[r2SCAN meta-GGA] Cu3Au-type Ni3Pt: magnetization M = 0.71 μB/atom [measured: saturation moment per atom 0.415 μB (Cu3Au type, 0 K, ordered state)]